1. Hg4Se2STe [I-42m]: PET-OMat-S (machine-learned potential) bulk elastic modulus 40 GPa
2. In₅C₃N [P6₃mc]: PET-OMAD-S (machine-learned potential) volume 17 Å³ per atom
3. LiLa₂FeO₆ [R3̄]: PBEsol (remark: not the ground state) electron effective mass m* 1.12 m0
4. Ta₂Nb₄As₃Bi₃ [Cm], biaxial ε∥ = -3%, (100) plane: r2SCAN longest center-to-vertex distance in the Nb coordination polyhedron 2.870 angstrom, out-of-plane strain normal to (100) 3.477 %
5. Y₂FeCo₃ [R3̄m]: PET-OMat-S (machine-learned potential) (remark: without LO-TO splitting) highest-frequency Γ mode without LO–TO splitting 246 cm-1
6. NaAlO₂ [P6₃/mmc], with the lattice vectors of AgAlO₂: MS-PBEl electron effective mass m* 0.39 m0
7. In5Ga3N8 [C2/m]: SevenNet-l3i5 (machine-learned potential) heat of formation 0.2 eV per atom
8. Ba2SH2 [I4/mmm]: PBEsol lowest zone-center optical phonon frequency (negative if imaginary) 69.97 cm-1, mean electronic dielectric constant ε∞ 5.187, strong-absorption edge at α = 10 × 10⁴ cm⁻¹ 3.054 eV, spectral reflectance at 589 nm 19.33 %, refractive index n (λ = 589 nm) 2.569, k at 589 nm 0.001
9. CrTa₄NbC₆ [P2/m]: r2SCAN+rVV10 heat of formation -0.6 eV per atom
10. C₂F₆Hg₂O₆S₂ [P1̄], at 3 GPa: r2SCAN+D3(BJ) cell length a 4.826 angstrom, lattice parameter b 5.199 angstrom, unit cell dimension c 9.214 angstrom, density ρ 5.089 g/cm³, mean nearest-neighbour distance 1.479 angstrom, minimum distance from F to its nearest neighbors 1.323 angstrom
11. HfV2SnS8 [P2/m]: BEEF-vdW (remark: doubtful: it relaxed to a cell whose proportions differ from the given one's by over 8%) magnetic moment 0.2 μ_B/atom
12. Pd6InSb [P4/mmm]: N12 N(E) within ~0.2 eV of EF 0.292 states/eV per atom
13. SrZnGeSe₄ [Ama2]: r2SCAN density ρ 4.722 g/cm³, mean nearest-neighbour distance 2.492 angstrom, cell length a 10.93 angstrom, lattice parameter b 10.81 angstrom, unit cell dimension c 6.443 angstrom, ⟨dNN⟩ (Zn site, 4-fold coordination) 2.482 angstrom
14. CuAlTe2 [I-42d], +1.6% uniaxial strain along [100]: PET-OMat-S (machine-learned potential) volume 28 Å³ per atom
15. In₅GaN₅As [Cm], +2% equibiaxial strain in (001), other strain components zero: PBEsol N(E) within ~0.4 eV of EF 0.077 states/eV per atom, strain energy 9.962 meV atom⁻¹, half-trace of the in-plane stress tensor (compression negative) 4.818 GPa
16. V₇Cu [I4/mmm]: LDA N(E) within ~0.2 eV of EF 1.223 states/eV per atom